Computed values

bcc V, (111) surface plane, 7.7 Å thick layer by LDA (remark: doubtful: it includes the strain energy of another functional's geometry) → surface energy per unit area 2.95 J m-2 [experimental value: V (bcc, Im-3m): mean surface energy 2.5 J/m²]